DFT results

At the PBEsol + transition-state theory with r2SCAN vibrations level, Al₃Zr₄ (P6/mmm) (no deviation from stoichiometry) (remark: the same calculation in r2SCAN missed its lab check on diffusion in compounds; leaves out a mechanism that could be faster; a lower path may exist) shows an E_a(Zr, ∥ c, 300 °C) for net transport, non-tracer of 2.51 eV, a base-10 logarithm of the net-transport diffusion coefficient of zirconium along [001], as distinct from its tracer value, in cm²/s at 100 °C of -35.6, a base-10 logarithm of the net-transport diffusion coefficient of zirconium along [001], as distinct from its tracer value, in cm²/s at 300 °C of -23.7 and a base-10 logarithm of the net-transport diffusion coefficient of zirconium along [001], as distinct from its tracer value, in cm²/s at 400 °C of -20.5.

At the PBEsol + transition-state theory with r2SCAN vibrations level, zirconium trialuminide (I4/mmm) (ZrAl3-type (D0_23), 0.2 at.% Al-rich) (remark: the same calculation in r2SCAN missed its lab check on diffusion in compounds; a lower path may exist) shows an E_a(Zr, ∥ c, 300 °C) for net transport, non-tracer of 4.94 eV, a base-10 logarithm of the net-transport diffusion coefficient of zirconium along [001], as distinct from its tracer value, in cm²/s at 100 °C of -66.9, a base-10 logarithm of the net-transport diffusion coefficient of zirconium along [001], as distinct from its tracer value, in cm²/s at 300 °C of -43.6 and a base-10 logarithm of the net-transport diffusion coefficient of zirconium along [001], as distinct from its tracer value, in cm²/s at 400 °C of -37.2.